DFT results

When rhombohedral SrAsH [R3m] is calculated with SCAN+rVV10, the harmonic average of the effective mass of holes over crystal directions is 0.283 m0.
When HgCN2 [R-3m] is calculated with DFT-r2SCAN (remark: doubtful), the harmonic average of the effective mass of holes over crystal directions is 0.683 m0.
When rhombohedral CsRbKCu₃AsP [R3m] (superlattice with 2/2 periodicity) is calculated with DFT-PBEsol, the harmonic average of the effective mass of holes over crystal directions is 1.350 m0.
We ran DFT-HSE06 on trigonal Na<sub>2</sub>SrS<sub>2</sub> [P-3m1] and found that its harmonic average of the effective mass of holes over crystal directions is 1.634 m0.